Calculated properties

VTe₂H (R3m, #160) was studied in rVV10, where its elastic constant C13 equals 15.47 GPa, its elastic constant C33 equals 45.07 GPa, its elastic constant C44 equals 10.46 GPa and its Poisson's ratio (Hill average) equals 0.287. Within PET-OMat-S+D3(BJ) (machine-learned potential), the (100) ordered Mg₀.₂Cd₀.₈S surface (I4̄m2, #119) (8.2 Å slab) is found to have a surface energy of 0.59 J/m².